Calculated properties

formula & space group & system & method & result \\
\hline
TiMoCu$_2$ & Imm2 & in the TiMoAl$_2$ lattice & DFT (r2SCAN) & electronic density of states near the Fermi level (within about 0.2 eV) 1.190 states/eV per atom; average v$_F$ 1.768 10⁵ m/s; polarization-averaged intraband plasma energy 2.843 eV; ⟨ρλ⟩ (orientational average) 12.47 10⁻¹⁶ Ω m² \\
ZrNbAs & I4/mmm & (001)-plane biaxial strain: +1.6% & hybrid DFT (HSE06) & electronic density of states near the Fermi level (within about 0.2 eV) 0.436 states/eV per atom; E(ε) − E(0) 9.786 meV atom⁻¹; avg. in-plane stress (+ = tension) 4.968 GPa \\
fcc Ca & Fm-3m & +3% uniaxial strain along [111], other dimensions held & WC & electronic density of states near the Fermi level (within about 0.2 eV) 1.282 states/eV per atom; average v$_F$ 3.927 10⁵ m/s; polarization-averaged intraband plasma energy 4.367 eV; intraband plasma frequency ω$_p$ (E ∥ ab) 4.380 eV; c-axis Drude plasma frequency 4.341 eV; ⟨ρλ⟩ (orientational average) 12.12 10⁻¹⁶ Ω m² \\
RhPtAl$_2$ & Pmmm & - & DFT (PBEsol) & electronic density of states near the Fermi level (within about 0.2 eV) 0.296 states/eV per atom; average v$_F$ 7.074 10⁵ m/s; modulus of rigidity (Hill average) 74.77 GPa; modulus of elasticity (Hill average) 200.3 GPa; polarization-averaged intraband plasma energy 6.464 eV; ⟨ρλ⟩ (orientational average) 11.36 10⁻¹⁶ Ω m² \\